Computed values

With r²SCAN ΔSCF on r²SCAN+rVV10 geometries, we obtain for a surface O atom (bonded to 2 Si; 2.4 Å below the surface's top heavy atom; one of 7 alike) of α-quartz SiO2(0001) with 9.7 F per nm² (remark: its lab check passed, but had no case like this) an O 1s BE (vs. E_vac, one-point calibration to experiment) of 539.33 eV, an E_B(O 1s) − E_B(substrate O 1s) of 0.33 eV, an initial-state contribution to the substrate-referenced oxygen 1s binding-energy shift of 0.08 eV and a relaxation contribution to the O 1s chemical shift with respect to the substrate peak of 0.25 eV.
Calculations on a surface O atom (bonded to 3 Hf, and to Hf of the adsorbate; 1.1 Å below the adsorbate-free surface's top heavy atom) beside intact adsorbed HfCl4 on hydroxyl-covered monoclinic HfO2(-111) with OH densities of 2.3 nm⁻² (terminal) and 2.3 nm⁻² (bridging) (at a coverage of 0.76/nm²) with r²SCAN ΔSCF on r²SCAN+rVV10 geometries (remark: its lab check passed, but had no case like this; partly dissociated, with a bond stretched by over 18%; at best metastable, as a reacted form is lower; a bond of the surface opens) yield an O 1s BE (vs. E_vac of the adsorbate-free surface, one-point calibration to experiment) of 535.25 eV, an E_B(O 1s) − E_B(substrate O 1s) of 0.04 eV, an initial-state contribution to the substrate-referenced oxygen 1s binding-energy shift of 0.09 eV and a relaxation contribution to the O 1s chemical shift with respect to the substrate peak of -0.05 eV.
Calculations on an O atom (bonded to C, and to Al of the surface) of intact adsorbed acetic acid on amorphous Al2O3 with 7.2 F atoms/nm² (at a coverage of 0.90/nm²) with PBEsol ΔSCF on r²SCAN+rVV10 geometries (remark: its lab check passed, but had no case like this; one small patch, and a learned potential made the glass; the surface is metastable, as it has a lower form) yield an O 1s BE (vs. E_vac of the adsorbate-free surface, one-point calibration to experiment) of 540.05 eV and an E_B(O 1s) − E_B(substrate O 1s) of 2.31 eV.